Simulation summary

Task: estimate the derived from the RPA on formation and cohesion (on r2SCAN's orbitals) result for C15 HfZn2.
Answer: compound E_f per Zn atom (RPA) -0.26 eV

Q: What does derived from the RPA on formation and cohesion (on r2SCAN's orbitals) give for Mn3Zn5 in Cmmm?
A: The compound E_f per Zn atom (RPA) is -0.09 eV.

Task: estimate the derived from the RPA on formation and cohesion (on r2SCAN's orbitals) result for CoZn3 in I4/mmm.
Answer: compound E_f per Zn atom (RPA) 0.01 eV